| crystal | space group | system | theory | remark | result |
|---|---|---|---|---|---|
| Ta4N5 | I4/m | Mg_Ta, rich limits set by the pure elements or spontaneous vacancies, ignoring other compounds | PBEsol on r2SCAN geometries | not checked against measurements | Mg impurity formation energy in the Ta-rich limit, referenced to bulk Mg 0.62 eV; Mg impurity formation energy in the N-rich limit, referenced to bulk Mg -2.22 eV |
| RhSi | Pnma | I trapped at a vacancy of Rh, I next to 5 Rh and 5 Si, one Si atom moved from its own site to a site of Rh, including the vacancy's formation, I taken from HI with release of H2, removed Rh referred to the pure element | r2SCAN | not checked against measurements | E_sol (no ZPE) 6.27 eV; ZPE-corrected solution energy 6.30 eV |
| tungsten mononitride | Pm-3m | Sb_N, rich limits set by the pure elements or spontaneous vacancies, ignoring other compounds | PBEsol on r2SCAN geometries | not checked against measurements | Sb impurity formation energy in the W-rich limit, referenced to bulk Sb 6.19 eV; Sb impurity formation energy in the N-rich limit, referenced to bulk Sb 7.28 eV |
| molybdenum mononitride | Pnma | Sn_N | PBEsol on r2SCAN geometries | not checked against measurements; the perfect host can distort, which makes this less sure | heat of solution of tin (references: bulk Sn, N2) 9.22 eV |